We ran r2SCAN meta-GGA on tetragonal Al1 Nb6 Ta1 in I4/mmm, #139 and found that its volume is 17.8 Å³ per atom.

We ran r2SCAN meta-GGA on luzonite-type InGa3N4 and found that its volume is 12.4 Å³ per atom.

When rhombohedral Al1 As1 Cd1 Se1 in R3m, #160 is calculated with HSE06 hybrid DFT, the volume is 25.5 Å³ per atom.

When Rh2Te in Fm-3m is calculated with r2SCAN meta-GGA, the volume is 18.1 Å³ per atom.